DFT results

Q: What does r²SCAN+D3(BJ) give for PtTe (R-3m) (+1.2% uniaxial strain along [1-100])?
A: The ⟨ε_⊥⟩ is -0.515 %.

Q: What does r2SCAN give for La₂LiCuSi₂ (P6̄m2, no. 187)?
A: The computed energy band gap is 0.00 eV.

Q: What does SG4 give for Al₅P₄Sb (Imm2, no. 44) (remark: doubtful: the gap is so narrow that the bands may be inverted)?
A: The hole effective mass (harmonic mean over directions) is 0.326 m0.

Task: estimate the MACE-MPA-0 (machine-learned potential) result for TiRu₂RhAl₂ (Cmmm, no. 65).
Answer: Voigt–Reuss–Hill shear modulus 120.4 GPa, E_Hill 306.0 GPa, ν_H 0.271, polycrystalline longitudinal sound velocity 6.877 km/s, polycrystalline transverse sound velocity 3.855 km/s and elastic-constant Debye temperature T_D 531.3 K

Task: estimate the PBEsol result for HfPtAgCu (I4̄m2, no. 119).
Answer: mass per unit volume 14.41 g/cm³, mean NN distance 2.805 Å, a-axis length 3.991 Å, cell parameter along the c axis 7.884 Å and average Ag-site bond length (12 nearest neighbors) 2.810 Å

Q: What does PBEsol give for Y2VPt3 (R-3m)?
A: The polycrystalline transverse sound velocity is 2.399 km/s and the elastic-constant Debye temperature T_D is 304.7 K.

Q: What does PET-MAD-S 1.6 (machine-learned potential) give for PbZn₅S₄Te₂ (Cm, no. 8) (in the HgZn₅S₄Te₂ lattice) (remark: without LO-TO splitting)?
A: The highest Γ-point phonon frequency is 328 cm^-1.

Q: What does r2SCAN give for SrSnSeO₆ (P312, no. 149) (remark: doubtful)?
A: The hole effective mass (harmonic mean over directions) is 4.741 m0.

Task: estimate the r2SCAN result for Cr₂Ir (Cmcm, no. 63) ([100], [010] shear strain component = +1.12%) (remark: without LO-TO splitting).
Answer: highest Γ-point phonon frequency 275 cm^-1

Task: estimate the PBEsol+D3 result for CaClI (C2/m, no. 12) (+3% uniaxial strain parallel to [001]).
Answer: cell volume per atom 32.5 Å³/atom

Task: estimate the HSE06+D3 result for HfZr₃F₈ (R3m, no. 160).
Answer: mass per unit volume 6.023 g/cm³, mean NN distance 2.205 Å, a-axis length 6.114 Å, cell parameter along the c axis 15.43 Å and average F-site bond length (3 nearest neighbors) 2.234 Å

Task: estimate the r2SCAN result for monoclinic Ba₂BiSbO₆ (+1% uniaxial strain parallel to [100]).
Answer: computed energy band gap 2.23 eV

Q: What does PBEsol give for Sc₆Ir₃Ni₂Pd (Cmmm, no. 65)?
A: The near-Fermi-level density of states (DOS, window half-width ≈ 0.4 eV) is 0.550 states/eV per atom, the Voigt–Reuss–Hill shear modulus is 56.42 GPa, the E_Hill is 150.2 GPa, the maximum zone-centre vibrational frequency of the computational cell is 325.0 cm^-1, the energy relative to the composition-weighted average of Sc₂IrPd and Sc₂IrNi in their P4/mmm forms is 6.664 meV atom⁻¹ and the ν_H is 0.331.

Task: estimate the HSE06 result for BaPdPt₂O₆ (Cmmm, no. 65).
Answer: wavenumber of the lowest-lying optical phonon at the Brillouin zone centre (negative if imaginary) 78.88 cm^-1

Q: What does EAM (force field) give for CuAl2-type Ta₂Ni (I4/mcm, no. 140) (+1.5% (001) biaxial strain)?
A: The strain energy is 5.809 meV atom⁻¹ and the ⟨σ_∥⟩ (tension positive) is 4.078 GPa.

Task: estimate the r2SCAN result for In₅AlP₄As₂ (P3m1, no. 156) (+1.6% (0001) biaxial strain).
Answer: strain energy 5.844 meV atom⁻¹ and ⟨σ_∥⟩ (tension positive) 2.222 GPa

Q: What does PBEsol give for fcc calcium (Fm3̄m, no. 225) (+3% strain along the [111] axis, no transverse cell relaxation)?
A: The ρ_0λ within the basal plane is 11.42 10⁻¹⁶ Ω m², the out-of-plane (c-axis) ρλ product is 13.46 10⁻¹⁶ Ω m², the strain energy is 4.172 meV atom⁻¹ and the applied uniaxial stress (σ > 0 for tension) is 1.108 GPa.

Task: estimate the MS1 result for NaIrTe₂ (P6₃/mmc, no. 194) (+1.5% biaxial (0001) strain at constant perpendicular cell length).
Answer: strain energy 5.482 meV atom⁻¹ and ⟨σ_∥⟩ (tension positive) 2.347 GPa

Q: What does PBE0 give for Al2Se2Te (I41md) (-4.5% uniaxial strain along [100], other dimensions held)?
A: The computed minimum vertical band gap is 3.827 eV.

Task: estimate the PBEsol result for Ag₂HgO₄ (I4₁/a, no. 88) (remark: doubtful: two programs disagree under PBEsol).
Answer: hole effective mass (harmonic mean over directions) 2.405 m0 and single-crystal elastic constant C33 152.0 GPa

Task: estimate the HSE06 result for LaHgHfP₃ (P2₁/m, no. 11).
Answer: computed energy band gap 0.00 eV

Task: estimate the HSEsol result for CaCdZnO₃ (P2₁/m, no. 11).
Answer: computed energy band gap 2.78 eV

Q: What does MACE-MPA-0 (machine-learned potential) give for Ni2AuSn (Fm-3m)?
A: The Voigt–Reuss–Hill shear modulus is 28.76 GPa, the E_Hill is 81.33 GPa, the single-crystal elastic constant C11 is 167.3 GPa, the single-crystal elastic constant C12 is 152.3 GPa, the single-crystal elastic constant C44 is 64.24 GPa and the ν_H is 0.414.

Q: What does PBEsol give for In₃GaNSb₃ (R3m, no. 160)?
A: The ΔE_f is 0.17 eV per atom.

Q: What does HISS+SOC give for ZrPd₂Au (I4/mmm, no. 139) (under 20 GPa pressure)?
A: The near-Fermi-level density of states (DOS, window half-width ≈ 0.2 eV) is 0.247 states/eV per atom and the ⟨v_F⟩ is 7.477 10⁵ m/s.

Q: What does HSE06 give for AgAuTlBiCl₆ (R3, no. 146) (remark: doubtful: it includes the strain energy of another functional's geometry)?
A: The energy relative to the composition-weighted average of Ag₂TlBiCl₆ and Au₂TlBiCl₆ in their R3 forms is 16.25 meV atom⁻¹.

Task: estimate the optB88-vdW result for TiGeSi (C2/c, no. 15).
Answer: ΔE_f -0.39 eV per atom

Task: estimate the PET-MAD-S 1.6 (machine-learned potential) result for Mg₂AgHg₃ (R3̄m, no. 166).
Answer: ΔE_f 0.04 eV per atom

Task: estimate the HSE06 result for Ta₄Mn (I4/m, no. 87).
Answer: near-Fermi-level density of states (DOS, window half-width ≈ 0.2 eV) 0.605 states/eV per atom

Task: estimate the PET-OMAD-S (machine-learned potential) result for YPdAs (P6₃mc, no. 186).
Answer: ΔE_f -1.21 eV per atom

Task: estimate the r2SCAN result for Pb3ZnS2Se2 (R3m).
Answer: cell volume per atom 26.0 Å³/atom

Q: What does PBEsol+D3(BJ) give for Ca₂MgO₃ (P3̄m1, no. 164)?
A: The computed energy band gap is 3.93 eV.